Simulation summary

crystal & case & method & remark & result \\
\hline
reaction Ru(tmm)(CO)3* → Ru(CH2C(CH)CH2)(CO)3* + H* on Ru(0001) precovered with 3.1 tmm per nm² & 1.59 nm² cell, tmm: trimethylenemethane & rev-vdW-DF2 & - & carbon-hydrogen distance in the activated complex (bond being broken) 1.55 angstrom; imaginary frequency of the transition state (magnitude, rigid slab) 741 cm⁻¹; net adsorbate charge at the transition state from Bader analysis -1.03 e; zero-point energy correction to the forward activation energy -0.22 eV \\
reaction Mo((CH3)3CN)2(N(CH3)2)2* + O* → Mo(CH3C(CH2)(CH3)N)((CH3)3CN)(N(CH3)2)2* + OH* on Mo(110) precovered with 4.6 O per nm² & simulation cell of 1.75 nm² in the surface plane & rev-vdW-DF2 & - & carbon-hydrogen distance in the activated complex (bond being broken) 1.55 angstrom; r(H···O) of the newly forming bond in the transition structure 1.11 angstrom; imaginary frequency of the transition state (magnitude, rigid slab) 722 cm⁻¹; net adsorbate charge at the transition state from Bader analysis -2.35 e; zero-point energy correction to the forward activation energy -0.15 eV \\
elementary step CH₃CO* + O* → CH₂CO* + OH* on Ir(111) & - & rev-vdW-DF2 & the barrier may be too low, as DFT didn't follow the whole path & carbon-hydrogen distance in the activated complex (bond being broken) 1.64 angstrom; r(H···O) of the newly forming bond in the transition structure 1.09 angstrom; imaginary frequency of the transition state (magnitude, rigid slab) 160 cm⁻¹; net adsorbate charge at the transition state from Bader analysis -0.93 e; zero-point energy correction to the forward activation energy -0.11 eV \\
elementary step CCHCHC* + O* → CCHCC* + OH* on Rh(211) & - & rev-vdW-DF2 & the barrier may be too low, as DFT didn't follow the whole path & carbon-hydrogen distance in the activated complex (bond being broken) 1.87 angstrom; r(H···O) of the newly forming bond in the transition structure 1.02 angstrom; imaginary frequency of the transition state (magnitude, rigid slab) 32 cm⁻¹; net adsorbate charge at the transition state from Bader analysis -1.19 e; zero-point energy correction to the forward activation energy -0.06 eV \\